{"compound": "Rb3AgMo2O8", "space_group": "P-3m1", "method": "DFT-r2SCAN", "closest Mo–O contact distance [Å]": 1.75, "closest Ag–O contact distance [Å]": 2.47, "closest Rb–O contact distance [Å]": 2.72}
{"compound": "Ag₂HfSc₃", "space_group": "No. 123", "method": "DFT-r2SCAN", "DOS at EF with SOC [per eV per atom]": 0.89}